Simulation summary

Compound & Symmetry & Method & Hole effective mass m_h* harmonically averaged over directions [mₑ] \\
\hline
PbCdSe₂ & #156 & r2SCAN & 1.059 \\